Simulation summary

* the coincidence interface of RhAl(110) with O-terminated α-quartz SiO2(0001), matched at 10:6 surface cells, rotated by 0°, SiO2 strained by 0.9% and -1.1%: r2SCAN (remark: not checked against measurements; an idealized interface; a lower structure may exist; the partner has distorted; the bare oxygen-rich face may have a lower form) W_sep, cleavage plane in RhAl behind its interfacial layer 3.95 J m-2